First-principles data

| crystal | symmetry | functional | result |
|---|---|---|---|
| monoclinic Hf2TiN2 | C2/m, #12 | vdW-DF2 | DOS within ~0.4 eV of EF 0.534 states/eV per atom |
| hexagonal ordered RbAgSe0.5Te0.5 | P-6m2, #187 | r²SCAN | volume per atom 32.1 Å³ per atom |
| monoclinic aluminium sulfide (Al2S3) | C2/m, #12 | HSE06 | mean bond length between the Al site and its 6 nearest neighbours 2.424 Å |
| triclinic ordered AlSI0.5Br0.5 | P1, #1 | PET-OMat-S+D3(BJ) (machine-learned potential) | volume per atom 27.6 Å³ per atom |